DFT results

| Crystal | Symmetry | System | Theory | Result | experiment |
|---|---|---|---|---|---|
| monoclinic CaSi<sub>2</sub>O<sub>5</sub> | - | - | r2SCAN0, Reuss's bound, as under hydrostatic pressure | bulk modulus K 185 GPa | bulk modulus = 178.2 GPa (titanite structure, A2/a, isothermal, high-pressure phase, K' fixed at 4, high-pressure X-ray diffraction) |
| defect chalcopyrite Ga<sub>2</sub>ZnS<sub>4</sub> | #82 | structure from r2SCAN relaxation | r2SCANh | computed direct gap E<sub>g</sub>^dir 3.57 eV | - |
| rock-salt LiBr | - | - | PBE0 | computed direct gap E<sub>g</sub>^dir 6.90 eV | band gap = 7.6 eV (NaCl structure) |
| cubic Laves phase Pt<sub>2</sub>La | - | - | PBE+D3 | heat of formation -1.1 eV/atom | - |
| Re<sub>4</sub>Si<sub>7</sub> | #8 | - | HSE06+D3 | unit-cell parameter a 22.803 Å; unit-cell edge length b 3.087 Å; c lattice constant 8.197 Å; unit-cell angle β 92.63 degrees | - |
| α-Ge | - | - | HSE06+D3 | bulk modulus K 79 GPa | bulk modulus = 76.8 GPa |
| Cr<sub>2</sub>O<sub>3</sub> | #167 | - | revPBE+D3 | top Γ-point phonon frequency ν<sub>max</sub> with the long-range dipole-dipole (LO-TO) correction 665 cm⁻¹ | - |
| 2H-WSe<sub>2</sub> | #194 | - | PBE+D3 | top Γ-point phonon frequency ν<sub>max</sub> with the long-range dipole-dipole (LO-TO) correction 306 cm⁻¹ | - |